We ran r2SCAN on AgPO3 (space group R3m) (remark: doubtful) and found that its hole effective mass (harmonic mean over directions) is 3.171 m0.